compound, space group, system, theory, strain energy per atom [meV atom⁻¹], ⟨σ∥⟩ (tension positive) [GPa]
ordered Sc₂Hf₀.₅Zr₀.₅O₅, Amm2, "-1.5% (001) biaxial strain, out-of-plane dimension fixed", GGA-PBEsol, 8.101, -6.249